DFT results

With LAK on r2SCAN geometries, we obtain for a Zn atom (neighbours O at 1.91, 1.96 and 1.99 Å; nearest metal Zn at 2.83 Å; 1.89 Å from the defect) at an O vacancy (charge +1; the missing O was bonded to 1 Ga and 2 Zn; nearest metals Ga at 1.7 Å, Zn at 1.9 Å, Zn at 2.3 Å, Zn at 3.3 Å and Zn at 3.6 Å) in amorphous oxide of Ga and Zn in the atomic ratio 1:5 (remark: a learned potential made the glass; the structure isn't a minimum in HSE06; this form is never the stable one in HSE06) a s-orbital spin population in the atom's PAW sphere of 0.011 electrons, a p-orbital spin population in the atom's PAW sphere of 0.023 electrons and a d contribution to the atomic spin moment inside the PAW sphere of 0.014 electrons.